First-principles data

hybrid DFT (HSE06) run on CsRb₂TaTe₄ [No. 121] finished: computed min. direct gap = 2.055 eV
HSE06+D3(BJ) run on SnBr₂I₂ [No. 15] finished: computed min. direct gap = 3.082 eV, Hill-averaged shear modulus G_H = 5.41 GPa, isotropic Young's modulus in the Voigt–Reuss–Hill (VRH) scheme = 13.42 GPa, VRH Poisson's ratio = 0.240
DFT (LDA) run on CdI2-type silicon disulfide [No. 164] finished: computed min. direct gap = 1.850 eV
hybrid DFT (HSE06) run on Mg₂Hg₂ZnS₅ [No. 160] finished: computed min. direct gap = 1.492 eV